Simulation summary

Hf2VS6 [R-3], at 2 GPa by PBEsol+DMFT -> calculated electronic band gap 0.00 eV
Ga2Al4As5P [P3m1] by HSE06 -> calculated electronic band gap 1.92 eV
Sr3GeO [Pnma], +2.4% uniaxial strain along [010] by mBJ -> calculated electronic band gap 0.67 eV
Sr4CuAg3Zn2 [Cm] by r²SCAN -> calculated electronic band gap 0.00 eV
CSe2 [Pa-3], at 3 GPa by DD-r2SCANH -> calculated electronic band gap 3.20 eV
Ba4SiGe3 [Cm], +1.6% uniaxial strain along [010], other dimensions held by r²SCAN -> calculated electronic band gap 0.00 eV
Hf3Mn2Ag [P4/mmm], at 15 GPa by r²SCAN -> calculated electronic band gap 0.00 eV
Ti2Si5C7 [R3m], -2.25% biaxial strain in the (0001) plane, other dimensions held by HSE06 -> calculated electronic band gap 1.61 eV
Cu2ZnGeS3Te [P1], P1 order with 42% unlike pairs by HSE06 -> calculated electronic band gap 0.89 eV
NbCu3Al [Cmcm], -0.75% uniaxial strain along [001] by PBEsol -> calculated electronic band gap 0.00 eV
open-framework elemental silicon (Si24) [Cmcm], +1.6% uniaxial strain along [001] by PBEsol -> calculated electronic band gap 0.40 eV; vs expt.: unstrained Si (Si24, orthorhombic, Cmcm): band gap 1.3 eV (direct, approximate value)
Rb2PdO2 [Immm] by PBEsol+DMFT -> calculated electronic band gap 1.96 eV